First-principles data

RPBE on rescaled r²SCAN geometries predicts that a free-standing (111) slab, 1.55 nm thick, of NiSi2 (nickel disilicide) (#225) (slab of 15 atomic planes cleaved to leave Si 0.78 Å above the underlying Ni plane on each face, conduction along [10-1] at 300 K) (remark: not checked against measurements) has a ratio to the bulk's conductivity (at the same constant relaxation time) of 0.788.